Calculated properties

DFT (PBEsol) run on hydroxylated α-Al2O3(0001) (15.3 bridging OH/nm²), band of the O-H stretch of OH bonded to two Al (the higher in wavenumber of 2 such; 3 modes per cell) at the reacting site before the step Ru(dmbd)(CO)3 → Ru(dmbd)(CO)2* + CO (dmbd = 2,3-dimethylbutadiene), 1.4 nm² per periodic cell (remark: not checked against measurements) finished: infrared band strength per cell for out-of-plane polarisation = 35 km/mol
r²SCAN+rVV10 run on a shorted capacitor of tetragonal (P4mm) PbTiO3 (001) on SrO-ended SrRuO3(001) and under Pt(001), 17 cation planes thick, ending in TiO2, cubic perovskite SrRuO3 and fcc Pt strained to fit the film, abrupt single-domain model, polarized away from the top interface, reached by spontaneous reversal from the opposite polarity, planes counted from the interface that the polarization points away from (remark: not checked against measurements) finished: average Bader charge of the cations in cation plane 7 = 2.30 e, average Bader charge of the cations in cation plane 8 = 1.43 e, average Bader charge of the cations in cation plane 9 = 2.30 e, average Bader charge of the cations in cation plane 10 = 1.43 e, average Bader charge of the cations in cation plane 11 = 2.30 e, average Bader charge of the cations in cation plane 12 = 1.43 e
r²SCAN+rVV10 run on uncovered (100) face of copper, N atom (in N2; bonded to N, and to Cu of the surface) of reacted N2O (split into N2 (on Cu) and O (on Cu)), coverage = 0.99/nm2 (remark: other products may be lower) finished: r(N-N) = 1.10 Å, d(N–Cu_surf) = 1.96 Å, vertical distance above the highest heavy atom of the adsorbate-free surface = 2.1 Å
LC-ωPBE-D3(BJ)/SMD//B3LYP-D4 run on Si–H bond cleavage in the silicon cluster model Si(SiH3)2(OH)-H by OH⁻ in aqueous solution, associative pathway, 3 additional explicit waters, etchant concentration 1 mol/L (remark: this method missed its lab check; in ωB97M-V/SMD it lies below a neighboring minimum, so is no barrier from that side) finished: relative Gibbs energy of the third transition state (hydrogen transfer, 25 °C, separated reactants = 0) = 33.2 kJ/mol
DFT (PBEsol) run on W substituting for Ru at the RuAl(110)/Ti-terminated TiN(111) coincidence interface, interfacial solute density of one atom per 1.64 nm², 13:21 surface cells in coincidence at 11.3°, TiN side strained by 1.7% and -1.2% (remark: the same calculation in r2SCAN missed its lab check; an idealized interface, with no sites tried inside the TiN; the conductor would break within itself first) finished: change in ideal work of separation per segregant atom, Rice-Wang thermodynamic model, segregant on the RuAl fracture surface (negative if embrittling) = -1.03 eV
r²SCAN on HSE06 geometries run on wurtzite AlN [P63mc], Mg on Al's site next to interstitial H, charge +1, spin 1/2, about Cs symmetry, nucleus: Al with 4 N at 1.87 to 1.91 Å, 1.91 Å from the atom with the most spin finished: ²⁷Al C_Q = 4.05 MHz, Voronoi spin population of the atom = -0.001 electrons
r²SCAN ΔSCF on r²SCAN+rVV10 geometries run on chlorine-terminated monoclinic HfO2(-111) with 2.3 terminal and 6.9 bridging Cl atoms per square nanometre, C atom (bonded to H and 2 O) of intact adsorbed HCOOH, coverage = 0.76/nm2 (remark: not checked against measurements; less sure, as electrons probably drifted into a level that the hole pulls down) finished: C 1s binding energy shift vs. gaseous HCOOH (reference C bonded to H and 2 O) = -0.37 eV, carbon 1s shift, final-state (screening) part, relative to C bonded to H and 2 O in gaseous HCOOH = -2.18 eV
RPBE on r²SCAN+rVV10 geometries run on Pca2_1 Hf0.5Zr0.5O2(001) ferroelectric capacitor with TaN(110) top and bottom electrodes in short circuit, 8 cation layers, ordered alloy, rock-salt TaN strained to match the film, abrupt interfaces, single domain, polarization referenced to cubic fluorite (remark: the same calculation in r2SCAN+rVV10 missed its lab check; includes any change in the interface's bonding) finished: Φ_n(P away from electrode) − Φ_n(P toward electrode) = 0.72 eV
binary-encounter-Bethe (BEB) theory on G0W0 levels//ωB97X-D3(BJ) run on gaseous P(OMe), name: methoxophosphorus (remark: not checked against measurements) finished: electron-impact total ionization cross section (TICS) at 10 eV = 0.293 Å², electron-impact total ionization cross section (TICS) at 12 eV = 0.721 Å², electron-impact total ionization cross section (TICS) at 15 eV = 1.61 Å², electron-impact total ionization cross section (TICS) at 20 eV = 3.34 Å², electron-impact total ionization cross section (TICS) at 30 eV = 5.90 Å², electron-impact total ionization cross section (TICS) at 50 eV = 7.93 Å²
rev-vdW-DF2 run on α-cristobalite SiO2(101) with 4.9 single silanols per nm², band of the Ti-O stretch of O bonded to Hf and Ti (one mode per cell) at the reacting site after the step Hf-O-H* + Ti(OMe)4 → Hf-O-Ti(OMe)3* + MeOH (earlier: HfCl4 binds at O-H and loses Cl as HCl, then H2O replaces the grafted group's Cl with OH, releasing HCl (three times)), 1.6 nm² cell (remark: not checked against measurements; the product may have lower forms; less sure, as it couples to atoms that were held) finished: infrared band strength per cell for out-of-plane polarisation = 190 km/mol
LAK on r²SCAN geometries run on amorphous ternary oxide containing gallium and zinc in a mole ratio of 1 to 2, Zn atom (bonded to 4 O; to 5 O without the defect; 2.73 Å from the defect) at an O vacancy (charge +2; the missing O was bonded to 4 Zn; nearest metals Zn at 2.4 Å, Zn at 2.5 Å, Zn at 2.7 Å, Zn at 2.8 Å and Zn at 3.2 Å) (remark: such values missed their lab check; a learned potential made the glass; the sign means little, as η is near 1) finished: ⁶⁷Zn quadrupole coupling constant (C_Q) = 26.2 MHz
TASK on r²SCAN geometries run on GaN (P63mc) with Zr on 1.39% of the Ga sites (6.1×10²⁰ cm⁻³), periodic array of neutral dopants, at the undoped r2SCAN lattice, no spin-orbit coupling (remark: the same calculation in HSE06 missed its lab check) finished: free-carrier optical mass for light polarised along c (rigid-band host, equal electron concentration) = 0.333 m_e, m_opt,⊥c (undoped host, RBA, matched electron concentration) = 0.379 m_e
rev-vdW-DF2 run on reaction Co(iPr-amd)2* → Co(CH3CH(CH2)NC(CH3)NCH(CH3)CH3)(iPr-amd)* + H* on Co/Si-terminated CoSi(100) precovered with 5.1 Cl per nm², 1.56 nm² cell, iPr-amd: N,N'-diisopropylacetamidinate (remark: this method missed its lab check on clean surfaces' barriers; the surface itself rearranges; the layer rearranges into a higher form than its reference, and a lower one may exist; the clean surface was searched harder than the layer; it binds differently on the clean surface) finished: coverage-induced shift of the transition-state energy from its clean-surface value, both relative to the gas phase = 3.45 eV
hybrid DFT (HSE06) run on beta-silicon nitride, defect pair of Hf substituting for Si and a N vacancy (Hf_Si–V_N), charge -2, spin 1/2, on the N site with 3 Si at a mean 1.74 Å, about Cs symmetry, nucleus: Si with 4 N at 1.68 to 1.75 Å, 3.29 Å from the atom with the most spin finished: Voronoi spin population of the atom = 0.008 electrons, net s-electron spin within the atom's projector augmented-wave sphere = 0.004 electrons, site-projected net spin of p character (PAW sphere) = 0.004 electrons
RPBE run on B diffusion along the coincidence interface of Rh(111) with TiN(001), lattices matched 16:11 by surface cells, in-plane rotation 4.3°, TiN lattice strained to fit by 2.4% and -0.8% (remark: the same calculation in r2SCAN missed its lab check; an idealized interface) finished: interstitial B migration energy along [-101] = 1.85 eV, interstitial B migration energy along [1-21] = 1.85 eV
hybrid DFT (HSE06) run on 4H-silicon carbide, defect pair of Cl substituting for C and a Si-on-C antisite (Cl_C–Si_C), 4H polytype, charge +2, spin 1/2, on the hexagonal site of C and the quasi-cubic site of C, about Cs symmetry, nucleus: Si with 3 C at 1.84 Å, 1 Cl at 2.54 Å and 3 Si at 2.62 to 2.64 Å, with the most spin (remark: the isotropic part lacks core polarization) finished: smallest-magnitude principal value of the ²⁹Si hyperfine tensor = -96.8 MHz, ²⁹Si A-tensor principal component of second-largest magnitude = -96.8 MHz, ²⁹Si principal hyperfine coupling constant of largest magnitude = -242 MHz
r²SCAN+rVV10 run on clean In0.5Ga0.5As(110), O atom (in OH; bonded to H, and to Ga of the surface; accepting an H bond from O) of reacted H2O2 (split into OH (on As) and OH (on Ga)), coverage = 0.69/nm2 (remark: the alloy is an ordered stand-in; other products may be lower) finished: bond distance R(O–H) = 0.96 Å, d(O–Ga_surf) = 1.87 Å, hydrogen-bond distance to the H of the donor O–H group = 1.62 Å, vertical distance above the highest heavy atom of the adsorbate-free surface = 0.8 Å
LAK on r²SCAN geometries run on amorphous In-Ga-Zn-O (In:Ga:Zn = 4:1:1), In atom (bonded to 5 O; to 6 O without the defect; 2.51 Å from the defect) at an O vacancy (charge +2; the missing O was bonded to 4 In; nearest metals In at 2.2 Å, In at 2.5 Å, In at 2.5 Å, In at 2.6 Å and In at 3.1 Å) (remark: such values missed their lab check, which had only other elements; a learned potential made the glass) finished: ¹¹⁵In NQCC (C_Q) = 194 MHz
r²SCAN+rVV10 run on unpassivated Pd(111) surface, reaction NH3 → NH2* + H* (dissociative adsorption), in-plane supercell area 1.05 nm² (remark: not checked against measurements; r2SCAN+rVV10's magnetism here may be an artefact) finished: ΔE_ads before reaction (negative if bound) = -1.05 eV, overall reaction energy, from the separated reactants to the product = -0.64 eV
TASK on r²SCAN geometries run on Al_Zn-doped cubic ZnS (F-43m) at 6.25% Zn-site occupancy (1.6×10^21 cm^-3), periodically repeated neutral dopants, lattice constants fixed at the undoped r2SCAN values, no SOC (remark: not checked against measurements) finished: Fermi level position above the conduction band edge of the undoped host in the rigid-band approximation (RBA) at the same electron count = 0.969 eV, rigid-band density of states at the Fermi level of the undoped host at the same electron concentration = 9.6e+21 per eV per cm³
rev-vdW-DF2 run on Pt(CH3)2Cp adsorbed on Pt(111) (remark: this method missed its lab check; an adsorbate's ring lies on the surface, and has nearly left its metal) finished: formation energy (reference species: Pt(s), CH4(g), H2(g)) = 5.67 eV
DFT (r2SCAN) run on Co_Ti substitutional defect at the (131) twin boundary in C54-type TiSi2, one solute atom per 0.73 nm², substituted for Ti lying 1.0 Å from the boundary plane, a and c taken as the shortest and longest axes (remark: not checked against measurements) finished: E_seg relative to a substitutional site in bulk TiSi2 (negative if bound) = -0.76 eV
a collision-limit estimate on ωB97M(2)//PBE0-D3(BJ) run on the gas-phase reaction Cr(CO)5(NMe3) → Cr(CO)4(NMe3) + CO (remark: not checked against measurements) finished: log₁₀ of the upper-bound high-pressure-limit rate coefficient in s⁻¹ at 200 °C = 1.4, log₁₀ of the upper-bound high-pressure-limit rate coefficient in s⁻¹ at 300 °C = 4.3, log₁₀ of the upper-bound high-pressure-limit rate coefficient in s⁻¹ at 400 °C = 6.3
ωB97M-V//ωB97X-D3(BJ) run on intermediate in the gas-phase ligand metathesis AlF3 + Ga(CH3)3 → Al(CH3)F2 + Ga(CH3)2F, spin singlet, original and newly formed bonds coexisting (remark: not checked against measurements) finished: relative enthalpy at 298 K (vs. separated reactants) = -116.8 kJ/mol